Simulation summary

Formula & Space group & System & Functional & Remark & Result \\
\hline
Al₂Mo₂AgCu₃ & P4mm & - & PBEsol & - & density of states within about 0.2 eV of the Fermi level 0.423 states/eV per atom \\
Zn3S2Se & P-4m2 & - & PET-OMat-S+D3(BJ) (machine-learned potential) & - & volume 20.5 Å³ per atom \\
SrAuSi₂ & Cmcm & - & LDA & doubtful: it includes the strain energy of another functional's geometry & formation energy -0.55 eV per atom \\
TiNb₄ & I4/m & - & r2SCAN & - & volume 17.8 Å³ per atom \\
Li₂Al₂SeTe₃ & C2 & - & SevenNet-0 (machine-learned potential) & without LO-TO splitting & highest zone-center phonon 341 cm⁻¹ \\
Cd₄HgS₄Te & Cm & biaxially strained by +1.6% in the (001) plane & r2SCAN0 & - & theoretical band gap 1.91 eV \\
cubic perovskite strontium ferrate(IV) & - & - & BEEF-vdW & - & volume 11.6 Å³ per atom \\
InCu₂SnBi & C2/m & - & MACE-MPA-0 (machine-learned potential) & - & lowest optical phonon at the zone centre (negative if imaginary) 39.53 cm⁻¹ \\
Sr2CoPO6 & Fm-3m & - & PBEsol & - & volume 10.5 Å³ per atom \\
Hf₃Zr₃PdSb₂ & P6̄2m & - & TPSS & - & density of states within about 0.2 eV of the Fermi level 0.636 states/eV per atom \\
Sc₂InS & P6₃/mmc & - & SG4 & - & theoretical band gap 0.00 eV \\
CrRuFe₂ & P4/mmm & uniaxial strain ε = +1.6% along [110] & PBEsol+DMFT & - & theoretical band gap 0.00 eV \\
RuNi₃Ag₃Al & R3m & - & optPBE-vdW & doubtful: it includes the strain energy of another functional's geometry & formation energy 0.20 eV per atom \\
Y₄SnAsS₂ & P2/m & - & PET-OMAD-S (machine-learned potential) & - & bulk modulus 76 GPa \\
MnFe₃N₄ & P4̄3m & - & AM05 & - & density of states within about 0.2 eV of the Fermi level 0.952 states/eV per atom; spin polarisation near the Fermi level -4.75 %; largest spin moment on one atom 0.184 μB \\
LiYbCu₂P₂ & P3̄m1 & - & r2SCAN & - & shear modulus (Hill average) 58.48 GPa; Young's modulus (Hill average) 144.9 GPa; elastic constant C11 216.0 GPa; elastic constant C12 59.90 GPa; elastic constant C13 41.90 GPa; elastic constant C33 137.6 GPa \\